{"compound": "tetragonal ordered BeTe0.5S0.5", "space_group": "I-42d", "method": "r2SCAN meta-GGA", "remark": "signs depend on the cell's orientation", "r63^ion [pm/V]": -0.80, "r41^ion [pm/V]": -0.73}
{"compound": "thortveitite (scandium disilicate)", "space_group": "C2/m", "system": "hole transport", "method": "r²SCAN + SOC", "S at carrier concentration 1e+18 cm⁻³ and T = 600 K [uV/K]": 814, "S at carrier concentration 1e+19 cm⁻³ and T = 600 K [uV/K]": 616, "S at carrier concentration 1e+20 cm⁻³ and T = 600 K [uV/K]": 418, "S at carrier concentration 1e+21 cm⁻³ and T = 600 K [uV/K]": 228}